Compound & Space group & System & Functional & Remark & Result & experiment \\
\hline
cobalt pentlandite (Co$_9$S$_8$) & - & +1.5% isotropic strain within the (110) plane & LDA & - & mean density of states in a window of roughly ±0.4 eV centred on E$_F$ 0.440 states/eV per atom & - \\
GeSi14C & P3m1 & -0.8% uniaxial strain along [11-20] & r²SCAN & doubtful & mean density of states in a window of roughly ±0.4 eV centred on E$_F$ 0.057 states/eV per atom & - \\
ordered TiNiGe$_{0.25}$Si$_{0.75}$ & Pm & under an applied pressure of 8 GPa & GGA-PBE & - & mean density of states in a window of roughly ±0.4 eV centred on E$_F$ 0.499 states/eV per atom & - \\
TiMoSe2Te2 & Pm & at 0.5 GPa & GGA-PBE & - & mean density of states in a window of roughly ±0.4 eV centred on E$_F$ 0.633 states/eV per atom & - \\
Rh2Ni3Al10 & P4/mmm & +1.5% biaxial strain in the (001) plane & GGA-PBEsol & - & mean density of states in a window of roughly ±0.4 eV centred on E$_F$ 0.410 states/eV per atom; E$_{strain}$ 4.851 meV/atom; direction-averaged in-plane stress σ$_{ip}$ (positive for tension) 3.388 GPa & - \\
Mo$_5$TaN$_6$ & C2/m & +2% isotropic strain within the (001) plane & GGA-PBE & - & mean density of states in a window of roughly ±0.4 eV centred on E$_F$ 0.420 states/eV per atom & - \\
PtWS$_2$Se$_2$ & Imm2 & - & GGA-PBEsol & - & mean density of states in a window of roughly ±0.4 eV centred on E$_F$ 0.495 states/eV per atom & - \\
Fe & I4/mmm & +2.4% uniaxial deformation along [001] & GGA-PBE & - & mean density of states in a window of roughly ±0.4 eV centred on E$_F$ 1.209 states/eV per atom; highest Γ-point phonon frequency of the simulation cell 269.4 cm⁻¹; maximum site-projected spin moment 1.660 μ_B; longitudinal stress in uniaxial tension (+) or compression (−) 5.303 GPa & unstrained Fe (γ, Fm-3m): ordered moment = 0.7 μB (for Fe, neutron diffraction) \\